We ran r²SCAN on ReB2C (C2/m, #12) and found that its theoretical density is 10.02 g cm⁻³, its signed distance to the hull of all other phases (positive above) is 1030 meV per atom, its cohesive energy (E_coh) is 6.20 eV atom⁻¹ and its density of states at the Fermi level is 0.31 per eV per atom.

When orthorhombic barium diiodide (Pnma, #62) is calculated with DD-r2SCANH with spin-orbit coupling, the calculated VBM–CBM gap is 4.76 eV.

When CsPdTe2 (Cmce) is calculated with r2SCAN+rVV10, the net spin moment is 0.00 μB/atom.

As measured, BiI3 (R-3) has a density of 5.778 g/cm³ (trigonal, D0_5 type) and a cohesive energy of 1.62 eV per atom (heats of formation). We ran r²SCAN on rhombohedral BiI3 (R-3) and found that its theoretical density is 5.27 g cm⁻³, its signed distance to the hull of all other phases (positive above) is -130 meV per atom and its cohesive energy (E_coh) is 2.05 eV atom⁻¹.

As measured, K0.5Bi0.5TiO3 (alloy, P4mm) has an optical gap of 3.01 eV (ceramic, direct-gap Tauc plot, UV-visible Tauc plot). We ran HSE06 on tetragonal Ti2BiKO6 (P4mm, #99) and found that its calculated E_g^dir is 3.91 eV and its calculated E_gap with SO coupling is 3.42 eV.

We ran r²SCAN on Li4Ge5O12 (I212121, #24) and found that its theoretical density is 4.78 g cm⁻³ and its cohesive energy (E_coh) is 4.83 eV atom⁻¹.

When Hg2AgAsCl2 (I-42d, #122) is calculated with r2SCAN+D4, the atomic volume is 28.5 Å³ per atom.

When AlPdYb (Pnma, #62) is calculated with r²SCAN, the E_form is -0.85 eV atom⁻¹.

We ran DD-RSH-CAM with spin-orbit coupling on InS2H (Pmn21, #31) and found that its calculated VBM–CBM gap is 3.01 eV.

Experiment gives SnLi (ζ) a formation enthalpy of -70.2 kJ/mol. When SnLi (P2/m, #10) is calculated with r2SCAN+rVV10, the E_form is -0.34 eV atom⁻¹.

When Sc2N (R-3m) is calculated with r²SCAN, the calculated VBM–CBM gap is 0.00 eV.

When cubic lanthanum oxide fluoride (F-43m, #216) is calculated with r²SCAN (remark: without LO-TO splitting), the ω_max(Γ) is 358 cm-1.

We ran r²SCAN on AuRbO2 (Cmcm, #63) and found that its maximum eigenvalue of the hole effective-mass tensor is 21.97 m_0, its density of states effective mass of holes m_dh is 7.75 m_0, its vertical energy spacing from the valence band edge to the next band below is 0.18 eV, its minimum energy spacing between the highest and second-highest valence bands near the band edge is 0.01 eV, its heavier-to-lighter carrier mean effective mass ratio is 1.87 and its averaged effective mass of the heavier carrier type (electron or hole) is 2.51 m_0.

When PtPd2Lu (P4/mmm, #123) is calculated with r²SCAN, the atomic volume is 16.6 Å³ per atom.

When Hf3BaS6 (C2/m, #12) is calculated with PBEsol, the E_form is -1.79 eV atom⁻¹.

We ran r2SCAN+rVV10, harmonic on NaAuTe (Pnma) (element: Na) and found that its frequency of the lowest-lying optic mode at the Brillouin-zone centre (r²SCAN, imaginary taken as negative) is 24 cm-1, its highest Γ-point phonon frequency without LO-TO splitting (r2SCAN) is 193 cm-1, its DFT (r2SCAN) frequency of the lowest-lying period-doubling lattice mode (imaginary taken as negative) is 21 cm-1, its largest-magnitude imaginary frequency in the r2SCAN phonon spectrum (shown as negative, 0 if none) is 0 cm-1, its maximum phonon energy ħω_max (r²SCAN) is 196 cm-1 and its mode-averaged phonon frequency ω_avg from the r2SCAN meta-GGA is 95 cm-1.

When platinum monoboride (P63/mmc, #194) is calculated with r²SCAN, the calculated VBM–CBM gap is 0.00 eV.

When K2Th2P3F (R3m) is calculated with r²SCAN, the theoretical density is 4.77 g cm⁻³ and the cohesive energy (E_coh) is 4.78 eV atom⁻¹.

We ran r²SCAN on Sn2RaP2 (P42mc, #105) and found that its theoretical density is 5.59 g cm⁻³, its signed distance to the hull of all other phases (positive above) is 24 meV per atom and its cohesive energy (E_coh) is 3.48 eV atom⁻¹.

We ran r²SCAN on InAuCe (F-43m, #216) and found that its calculated VBM–CBM gap is 0.00 eV.

We ran r²SCAN on Ru4BaKAs4 (Cmmm, #65) and found that its E_form is -0.66 eV atom⁻¹.

We ran r2SCAN+rVV10 on GaSrSiH (P3m1, #156) and found that its E_form is -0.53 eV atom⁻¹.

We ran HSE06 with spin-orbit coupling on MoAsTe2 (P-3m1) and found that its calculated VBM–CBM gap is 0.98 eV.

We ran r2SCAN+D4 on AsPS3 (P1, #1) and found that its atomic volume is 23.9 Å³ per atom.

We ran r²SCAN on Sr4Cl5F3 (Pm) (remark: without LO-TO splitting) and found that its ω_max(Γ) is 309 cm-1.

We ran PBEsol on Ag4Mg2BaSi2 (P4/mmm, #123) and found that its electron-phonon resistivity at 300 K is 15.5 uOhm cm.

We ran r²SCAN on BaGaH5 (F-43m) and found that its theoretical density is 4.11 g cm⁻³ and its cohesive energy (E_coh) is 2.69 eV atom⁻¹.

We ran HSE06 on CoLi3F5 (P21, #4) and found that its calculated VBM–CBM gap is 5.09 eV.

We ran r²SCAN on YSiB (I41md) and found that its E_form is -0.66 eV atom⁻¹.

When Al6Sr4O12Te (I-43m, #217) (gap: HSE06, wavelength: 589, thickness: 500) is calculated with an independent-particle absorption spectrum with spin-orbit coupling (r2SCAN, with HSE06's shift), the calculated energy of the absorption threshold above the fundamental gap, including spin–orbit interaction is 0.04 eV, the index of refraction at λ = 589 nm with spin–orbit interaction is 1.77 and the Δn (589 nm, with SOC) is 0.000.

When TcSi (Pm-3m, #221) is calculated with PBEsol, the atomic volume is 12.7 Å³ per atom.

We ran r²SCAN on PtCoZrSc (F-43m, #216) and found that its theoretical density is 9.33 g cm⁻³, its signed distance to the hull of all other phases (positive above) is 70 meV per atom, its cohesive energy (E_coh) is 5.78 eV atom⁻¹ and its density of states at the Fermi level is 0.57 per eV per atom.